a Ga dangling bond (backed by three As) near the interface of Al2O3 on In0.5Ga0.5As(110), 1.2 Å into the In0.5Ga0.5As from interface 1, the upper (110) face of In0.5Ga0.5As against Al2O3, total charge 0, reaction: Ga• + NH3 → Ga-NH2 + H | r²SCAN (remark: one path at one site in one model; the released atom ends up bonded, not free; only H's modes are counted; not checked against measurements) | ΔZPE of the forward barrier for H -0.198 eV | ZPE correction to the forward barrier (D) -0.140 eV | ZPVE correction to the reverse reaction barrier with H -0.071 eV | ΔZPE of the reverse barrier with deuterium -0.050 eV | ZPE(final state) − ZPE(initial state), H isotope -0.127 eV | ZPE correction to the reaction energy (D) -0.090 eV
elementary step Ir(acac)3* → Ir(CH3C(O)CC(CH3)O)(acac)2* + H* on Ir(111) with 3.1 C2H5 nm⁻² preadsorbed, 1.61 nm² cell, acac: acetylacetonate | rev-vdW-DF2 (remark: the barrier may be too high, as the path starts above the reactants' lowest state) | transition-state C–H bond length for the bond being broken 1.55 Å | ν_imag of the transition state (magnitude, slab frozen) 737 1/cm | net Bader charge of the adsorbate at the transition state -0.59 e | ZPE difference between transition state and initial state -0.15 eV
reaction RhO(Cp)* → RhO* + (Cp)* on Rh(100) | RPBE//rev-vdW-DF2 (remark: this method puts whole depositions too far uphill; a bond is so stretched that an adsorbate may be little more than its pieces) | reaction energy with each species adsorbed separately -0.24 eV
Ag_Ta substitutional defect in amorphous Ta4N5, mean of the per-site values | PBEsol on r²SCAN geometries (remark: not checked against measurements; a learned potential made the glass; some hops differ from the host atom's; only 2 sites gave a value; sites were chosen for an easy hop of the host's atom) | defect-pair binding energy with a neighbouring V_Ta (positive: attractive, negative: repulsive) -0.69 eV
breaking of the silicon–oxygen bond of Si(OSiH3)(OH)2-OH, a cluster mimicking SiO2, by the F⁻ anion with the NH4⁺ cation in water, 3 additional explicit water molecules, 1 M preassociated etchant, associative pathway | ωB97M-V/SMD//B3LYP-D4 (remark: this method missed its lab check; the change with temperature is unreliable) | free energy of activation ΔG_act (80 °C, max. rise from reactants or any prior minimum) 63.6 kJ mol⁻¹ | log₁₀(k_TST/s⁻¹) per bond (80 °C, [preassociated etchant] = 1 M) 3.5
aqueous conversion of [Bi(C6H4O2)(OH)(H2O)2] (roughly square pyramidal, singlet, ligand bound by 2 phenolic O) to [Bi(C6H4O2)(OH)(H2O)] (seesaw, singlet, ligand bound by 2 phenolic O), balanced by liquid water; ligand, in any protonation state: catecholate | ωB97M-V/SMD//B3LYP-D4 with no outer waters (remark: not checked against measurements) | standard Gibbs free energy change at 25 °C -6.3 kJ mol⁻¹
monoclinic ZrO2 (P21/c), Al on Zr's site next to N on O's site, in its lowest form at each charge | HSE (remark: the supercell may bias an open shell's anisotropy; not checked against measurements) | CTL (+3/+2) referenced to the valence band edge, cell volume changed hydrostatically by -1.5% 1.659 eV | CTL (+3/+2) referenced to the valence band edge, cell volume changed hydrostatically by +1.5% 1.775 eV | CTL (+3/+2) referenced to the valence band edge, -2% in-plane biaxial strain on (001) 1.768 eV | CTL (+3/+2) referenced to the valence band edge, +2% in-plane biaxial strain on (001) 1.699 eV | defect level E(+3/+2) − E_v, uniaxially stressed along [100] to -1% strain 1.756 eV | defect level E(+3/+2) − E_v, uniaxially stressed along [100] to +1% strain 1.661 eV
the reaction SiH2I2* → SiHI2* + H* on Si-terminated tetragonal WSi2(112) precovered with 6.4 CH per nm², 1.24 nm² cell | r²SCAN+rVV10//rev-vdW-DF2 (remark: the same calculation in rev-vdW-DF2 missed its lab check on clean surfaces' barriers; the surface itself rearranges; the layer rearranges into a higher form than its reference, and a lower one may exist; any barrier to entering the layer is left out; the saddle is mainly another motion than the bond's breaking) | energy of the activated complex relative to the reactant in the gas phase 0.10 eV
an extra Au atom in amorphous Si3N4, charge 0, mean over cells' lowest sites | r²SCAN (remark: a learned potential made the glass; the guest binds to a flaw of the glass in some cells) | Bader charge on the Au atom -0.24 e | total spin magnetic moment 1 μ_B
aqueous etch step in which water breaks the Si-H bond of Si(SiH3)2F-H (cluster model for silicon) with the aid of NH3, 3 added explicit waters, c(etchant) = 1 mol/L, along the associative path | ωB97M-V/SMD//B3LYP-D4 (remark: this method missed its lab check) | free energy of activation ΔG_act (25 °C, max. rise from reactants or any prior minimum) 55.0 kJ mol⁻¹ | base-10 logarithm of the per-bond Eyring rate in s⁻¹ at 25 °C and an etchant concentration of 1 mol L⁻¹ 3.2 | common logarithm of the per-bond second-order rate constant k_2 in L mol⁻¹ s⁻¹ (Eyring theory, 25 °C, infinite dilution) 3.2
the gas-phase protolysis Pt(CH3)(cod)I + HI → Pt(cod)I2 + CH4, cod: 1,5-cyclooctadiene | PBE0-D3(BJ)//ωB97X-D3(BJ) (remark: the same calculation in ωB97M-V missed its lab check on activation energies) | activation enthalpy at 298 K relative to the separated reactants on the singlet surface 37.8 kJ mol⁻¹
magnesium aluminium oxide (#227), spinel, shear system (111)[-1-12], other stress components relaxed | r²SCAN (remark: past the first instability in r2SCAN) | Al-O bond length (most elongated bond of this type) under a shear strain of 24.5% 2.204 Å | Al-O bond length (most elongated bond of this type) under a shear strain of 28% 2.288 Å | Al-O bond length (most elongated bond of this type) under a shear strain of 31.5% 2.388 Å | Al-O bond length (most elongated bond of this type) under a shear strain of 35% 2.513 Å
In-Ga-O in the amorphous phase (In:Ga at. ratio 2:1), O atom (bonded to 3 In and 1 Ga; 2.79 Å from the defect) at an O vacancy holding one H (charge -1; as H on metal; the missing O was bonded to 2 In and 2 Ga; nearest metals In at 1.9 Å, Ga at 2.1 Å, In at 2.2 Å, Ga at 2.3 Å and Ga at 3.4 Å) | r²SCAN (remark: such values missed their lab check; a learned potential made the glass; it may ionize in a larger cell; metals trap two of the electrons, and in HSE06 such forms are almost never as stable as charge +1; includes a lasting rearrangement of the glass) | oxygen-17 quadrupolar coupling C_Q 3.03 MHz | asymmetry parameter of the nuclear quadrupole interaction 0.80
amorphous ZrO2 on amorphous Al2O3, O atom (bonded to 1 Al at 1.96 Å and 2 Zr at 1.99 to 2.13 Å; 2.3 Å from the defect's centre; 0.9 Å into the amorphous ZrO2 from the interface) at an O vacancy (charge 0; 1.1 Å into the amorphous Al2O3 from the interface) in a stack | HSE06 ΔSCF (remark: atoms' shifts narrowly missed their lab check; one small model of the interface) | ΔE_B(O 1s) referenced to the average line position inside the a-ZrO2 layer without the defect -0.22 eV
the gas-phase protolysis Ru(OH)F4 + H2O → Ru(OH)2F3 + HF | transition-state theory with Eckart tunneling on PBE0-D3(BJ)//ωB97X-D3(BJ) (remark: the same calculation in ωB97M-V missed its lab check on rates; needs a change of spin, so may be far slower; overstated, as the saddle lies below the reactants) | log10 k_inf (quartet channel, T = 100 °C, k_inf in cm3 molecule-1 s-1) -9.3 | log10 k_inf (quartet channel, T = 200 °C, k_inf in cm3 molecule-1 s-1) -9.5 | log10 k_inf (quartet channel, T = 300 °C, k_inf in cm3 molecule-1 s-1) -10.0 | log10 k_inf (quartet channel, T = 400 °C, k_inf in cm3 molecule-1 s-1) -10.5
surface reaction SiH3Cl_ad → SiH2Cl_ad + H_ad on Si-terminated Mo3Si(110) in the presence of 7.4 coadsorbed Br per nm², lateral cell area: 1.35 nm² | rev-vdW-DF2 (remark: this method missed its lab check on clean surfaces' barriers; the layer rearranges into a higher form than its reference, and a lower one may exist) | transition-state energy relative to the adsorbed reactant 0.85 eV | E_a of the reverse step, with the products adsorbed apart as the reference 0.43 eV | energy of the activated complex relative to the reactant in the gas phase 0.59 eV
surface reaction Al(CH3)2ClI* + ZrI3* → Zr(CH3)I3* + Al(CH3)ClI* on Al-terminated D0_23-ZrAl3(110) | harmonic transition-state theory on optB88-vdW//rev-vdW-DF2 (remark: the same calculation in rev-vdW-DF2 missed its lab check on barriers; the barrier may be too low, as DFT didn't follow the whole path) | 200 °C forward rate constant per site at unit coverages, log10(k/s⁻¹) 2.1 | 300 °C forward rate constant per site at unit coverages, log10(k/s⁻¹) 3.8 | 400 °C forward rate constant per site at unit coverages, log10(k/s⁻¹) 5.0 | lg(k_rev/s⁻¹) at 300 °C, site-normalised, unit coverages -0.3
bare β-Si3N4 (0001) surface, surface Si atom (bonded to 3 N, and to C of the adsorbate; 0.2 Å below the adsorbate-free surface's top heavy atom) beside reacted SiHMe3 (split into C2H7Si (on N and Si) and CH3 (on Si)), 0.67 nm⁻² coverage | r²SCAN on r²SCAN+rVV10 geometries (remark: the surface is metastable, as it has a lower form; other products may be lower) | initial-state Bader charge of Si (no core hole) 2.99 e | Bader charge on Si in the core-hole state, including the charge of the hole 2.61 e
NH3 adsorbed on Ru(0001) with a precoverage of 3.9 C2H5 nm⁻², lateral cell area: 1.02 nm² | r²SCAN+rVV10//rev-vdW-DF2 (remark: the same calculation in rev-vdW-DF2 missed its lab check on clean surfaces) | adsorbate binding energy (negative = attractive) -0.83 eV | change in adsorbate binding energy from the clean surface (positive = weakened, negative = strengthened) 0.48 eV
1L AlInSe3 (α-In2Se3 prototype, bottom→top Se-Al-Se-In-Se), initialized polar with the tetrahedrally coordinated metal underneath the octahedrally coordinated one, then relaxed | HSE06 on r²SCAN+rVV10 geometries (remark: not checked against measurements; another form is lower than the polar one) | vertical electric polarisation P_2D (upwards taken as positive) -13.86 pC/m | electrostatic potential offset of the upper vacuum from the lower vacuum -1.566 V
Zn and Hf co-doped wurtzite AlN (8.33% and 8.33% of cation sites, respectively), (0001) thin film, in-plane biaxial strain +2%, one Al40Zn4Hf4N48 quasirandom supercell, homogeneous ferroelectric switching along the path through the planar h-BN-like configuration | DFT-LDA (remark: not checked against measurements) | ferroelectric switching barrier 199.5 meV per formula unit | energy of the polarization-reversed state with respect to the starting state, for a fixed dopant arrangement -1.2 meV per formula unit | P_sp (half the switching charge along c) 115.2 μC/cm²
c-boron nitride, Si-C pair (Si_B–C_B), charge 0, atom: C with 3 N at 1.49 to 1.53 Å and 1 Si at 1.87 Å, part of the defect | HSE06 ΔSCF on r²SCAN geometries (remark: such values missed their lab check) | C 1s BE shift referenced to the carbon-on-nitrogen defect with charge -1 5.95 eV
InGaZnO4 in the amorphous phase, In atom (with a share of the trapped electrons; neighbours O at 2.07, 2.20, 2.24 and 2.31 Å; H at 2.30 Å; nearest metal In at 2.80 Å; 1.95 Å from the defect) at an O vacancy with one H 2.3 Å away (charge -1; as H on metal; the missing O was bonded to 3 In and 1 Ga; the metals nearest to the vacant site are In at 1.9 Å, In at 1.9 Å, Ga at 2.1 Å, In at 2.6 Å and Ga at 3.6 Å) | r²SCAN ΔSCF (remark: not checked against measurements; a learned potential made the glass; it may ionize in a larger cell; metals trap two of the electrons, and in HSE06 such forms are almost never as stable as charge +1; without the cell's charged background, about 0.2 eV higher per unit of positive charge) | indium 3d core-level binding energy minus its mean value in the film without defects -0.19 eV
titanium(IV) carbide (#225), vacancy-mediated Rh diffusion, C-site substitutional–vacancy pair, vacancy also on the C site | r²SCAN (remark: not checked against measurements) | solute–vacancy binding energy (positive = attractive) 0.48 eV